Crystal  Space group  System  Theory  Remark  Fermi contact term of the ¹⁸¹Ta hyperfine coupling [MHz]
wurtzite AlN  No. 186  substitutional Ta on the Al site (Ta_Al), charge -1, spin 3/2, about Cs symmetry, nucleus: Ta with 5 N at 2.08 to 2.79 Å, part of the defect and with the most spin  PBEsol on HSE06 geometries  transition-metal guests' couplings missed their lab check; sensitive to the k-mesh; much of the isotropic part may be the PAW potential's error; the PAW potential made test molecules' isotropic parts too large; rough, as it's sensitive to the k-mesh; the orbital term is left out, and may be large; the isotropic part lacks core polarization  18.9